r2SCAN+rVV10 gives K<sub>2</sub>LiCdCl<sub>5</sub> (Cmc2<sub>1</sub>) an energy of formation of -1.98 eV per atom.
r2SCAN+rVV10 predicts that Sr<sub>5</sub>Al<sub>2</sub>Sb<sub>6</sub> (Pbam) has an energy of formation of -0.99 eV per atom.
r²SCAN gives Sr7Ag2Al6F34 (C2/m) an energy of formation of -3.83 eV per atom.
r2SCAN+rVV10 gives LiTl<sub>2</sub>BiBr<sub>6</sub> (P2<sub>1</sub>/c) an energy of formation of -1.07 eV per atom.